crystal; symmetry; functional; net magnetic moment [μB/atom]
ZnNi2O4; I41/amd; r2SCAN+U; 0.3
V12WSn3; Pmmm; r²SCAN; 0.0
PaS3; P21/m; r2SCAN+rVV10; 0.1
PaMoO5; C2/c; r²SCAN; 0.0
KGd2CuS4; Cmcm; r²SCAN; 0.0
CsPb2MnCl8; P-1; r2SCAN+U+rVV10; 0.0
Y5Fe2B6; R-3m; r²SCAN; 0.0
Ca3Cu3(AsO4)4; C2; r2SCAN+U; 0.0
La6PtP2S3; C2/m; r2SCAN+rVV10; 0.0
SrV2F6; P-31m; r2SCAN+U; 0.0
CoIr3; I4/mmm; r²SCAN; 0.7
NbMnRh14; P4/mmm; r²SCAN; 0.0
KLiNpF6; P-31c; r²SCAN; 0.3
PaBrCl3; C2/m; r2SCAN+rVV10; 0.0
La2ZnMnO6; R-3; r2SCAN+U; 0.0
Re2O4Cl5; P1; r2SCAN+rVV10; 0.1
Eu5Bi3; P63/mcm; r2SCAN+rVV10; 4.5
LuNi4Au; F-43m; r²SCAN; 0.2
LiCr2TiSe6; P-3m1; r2SCAN+rVV10; 0.0
Ti7In5; C2/m; r²SCAN; 0.0
K2ReBr6; C2/m; r2SCAN+rVV10; 0.0
La3GdCu2O8; P4mm; r²SCAN; 0.0
Fe3TiSn2(PO4)6; R3; r2SCAN+U; 0.0
CoTe2O5; Pbcn; r2SCAN+U; 0.0